First-principles data

gaseous NiF(dmamp), name: (1-dimethylamino-2-methyl-2-propoxo)fluoronickel
functional: ωB97X-D3(BJ)
Ni–F distance: 1.783 Å
Ni–O distance: 1.783 Å
Ni–N distance: 2.058 Å
bond angle ∠(F–Ni–N): 102 °
bond angle ∠(F–Ni–O): 168 °
bond angle ∠(N–Ni–O): 90 °